First-principles data

magnesium oxide, Li-on-Mg substitution (Li_Mg), charge +1, spin 1, about Cs symmetry, nucleus: Mg with 6 O at 2.01 to 2.23 Å, 2.23 Å from the atom with the most spin, mean of 2 alike by DD-PBE0 on HSE06 geometries (remark: HSE06, which gave the structure, may spread the hole too far) => quadrupole coupling eQVzz/h of ²⁵Mg 6.16 MHz, net spin on the atom (in its Voronoi cell) 0.005 electrons